DFT results

Na2AgRhBr6 (R3) was studied in r2SCAN+rVV10, where its effective mass of holes in the a–b plane equals 4.5 m_e and its hole effective mass along the c axis equals 4.8 m_e.